Computed values

PmAlO3 in Pnma by HSE (remark: 4f levels left out) → calculated band gap 5.79 eV
Cd3HgTe4 in I-42m, neutral vacancy on the Te sublattice, Te-rich by r2SCAN+rVV10 → formation energy 2.12 eV
Pb3Hf6C4 in P-6m2 by r²SCAN → density 12.60 g/cm³, energy above competing phases 32 meV/atom, cohesive energy 6.71 eV/atom, states at Fermi level 0.40 per eV per atom
Zr3O3N2 in P-1 by r²SCAN → volume 14.4 Å³ per atom
Ti2ZnO4 in P41212 by r²SCAN → largest atomic moment 0.63 μB, magnetisation 0.00 T, lead of parallel spins over the best other order -12 meV per magnetic atom
Sn3PbO8 in Cmmm by r²SCAN → magnetic moment 0.00 μB per atom
Th13N14 in R-3m by r²SCAN → volume 17.3 Å³ per atom
CaY2HfTe6 in C2/m by r2SCAN+rVV10 → bulk modulus 29 GPa
TiCl3F in I41/a by r²SCAN → shear modulus 6 GPa, Young's modulus 14 GPa
strontium orthostannate (Sr2SnO4) in Pbam by r²SCAN → volume 14.8 Å³ per atom
CrLiGeO4 in P4122 by r2SCAN+U → largest atomic moment 2.39 μB, magnetisation 0.00 T, lead of parallel spins over the best other order -22 meV per magnetic atom
SnNi4Y in Cmmm, (010) surface, non-spin-polarized by r²SCAN → surface energy 1.47 J/m²
Hg7Ti10N6 in P-6m2, (0001) surface by r²SCAN → surface energy 0.34 J/m²
Al7Ru9 in Pm-3m by r²SCAN → volume 13.4 Å³ per atom
AlCsTe2 in C2/c, Be substituting for Al by r2SCAN+rVV10, against HSE06's band edges → defect's acceptor level, above the valence-band top 0.88 eV, defect's deepest level, from the nearer band edge 0.88 eV
CaSrBN2Cl in Pnma by r²SCAN → formation energy -1.63 eV per atom
VTaAl2N4 in Pmmn by r²SCAN → bulk modulus 312 GPa
Zr3CeC2N2 in P63mc by r²SCAN → bulk modulus 208 GPa
Mn3O8Te2 in C2/m by r2SCAN+U+rVV10 → density 5.12 g/cm³, energy above competing phases 53 meV/atom
Al3SbTe3 in C2221, carriers: holes by HSE06 with spin-orbit coupling where it matters, at 300 K → density-of-states mass of the holes in HSE06 0.44 mₑ
W2Tl2O7 in P21/c by r2SCAN+U+rVV10 → formation energy -1.92 eV per atom
Mo2Li6Te3Se4 in C2 by r2SCAN+rVV10 → magnetic moment 0.00 μB per atom
Nb3TlO8 in C2/m by r2SCAN+rVV10 → volume 15.3 Å³ per atom
Y16Ni15AlO55F in R3m by r2SCAN+U → volume 10.8 Å³ per atom
MgB4 in Pnma by r²SCAN → change of the gap with temperature near 300 K at a fixed lattice, with r2SCAN's phonons -0.157 meV/K
In2Ge2S5 in P-3m1 by r2SCAN+rVV10 → shear modulus 18 GPa, Young's modulus 48 GPa
CuTaO3 in C2/m, (201) surface by r2SCAN+U+rVV10 → surface energy 1.09 J/m²
CoFeCaSi2 in I-4m2 by r²SCAN (remark: the magnetic order is undecided) → largest atomic moment 1.55 μB, magnetisation 0.00 T, size of the spin polarisation at Fermi level 0.00 %
Ac6BaSb4Te2Se in I4/mmm by GGA-PBEsol → magnetic moment 0.00 μB per atom
Na12V4O17 in Pm by r²SCAN → bulk modulus 46 GPa
Ac2Zr2O7 in Imma by HSE → magnetic moment 0.00 μB per atom
NdMgNi4 in F-43m, (211) surface by r²SCAN → surface energy 1.72 J/m²